First-principles data

## Al3PN2 in Cmc21
DFT (PBE) results
formation energy from the elements: -0.98 eV atom⁻¹

## monoclinic ordered Ga0.5Al0.5P0.75As0.25 in Pm, monoclinic
DFT (PBEsol) results
unit cell dimension a: 6.745 Å
unit-cell parameter b: 3.895 Å
c lattice constant: 12.91 Å

## orthorhombic ordered PbS0.6Se0.4 in Immm, orthorhombic
HSEsol results
computed band-gap energy: 0.80 eV

## hexagonal ordered Mo0.5W0.5S2 in P-6m2, hexagonal, under -0.5% of biaxial strain in the (0001) plane
PBE+D3(BJ) results
unit cell dimension a: 3.136 Å
c lattice constant: 12.14 Å

## hexagonal Sc2V (11-20) surface in P-6m2, hexagonal, 4.7 Å film
DFT (PBE) results
net magnetization: 0.60 μB per atom

## triclinic CoNiCd2Sb8 in P-1, triclinic
WC results
mean atomic volume: 23.6 Å³/atom

## rhombohedral BaCeO2F2 (11-20) surface in R3m, rhombohedral, 4.1 Å film
HSE03 results
computed band-gap energy: 3.61 eV

## tetragonal LiSrAlIn2P4 in P-42m, tetragonal
DFT (PBEsol) results
mean atomic volume: 24.5 Å³/atom

## tetragonal ruthenia in P4_2/mnm, tetragonal, iridium substitutional on ruthenium, 1 in 8
DFT-LDA results
remark: doubtful: it includes the strain energy of another functional's geometry
substitution energy: 0.60 eV

## triclinic Bi3Sb3SeTe8 in P1, triclinic, neutral antimony on the bismuth site (site 2 of 3), 30-atom cell, from the pure elements
PET-MAD-S 1.6+D3(BJ) (machine-learned potential) results
energy of formation: 0.36 eV

## cubic Na3AgIn2 in Fd-3m, cubic
AM05 results
remark: doubtful: it includes the strain energy of another functional's geometry
formation energy from the elements: -0.12 eV atom⁻¹

## PtSn4 in Ccce
DFT (PBE) results
mean density of states in a window of roughly ±0.2 eV centred on E_F: 0.347 states/eV per atom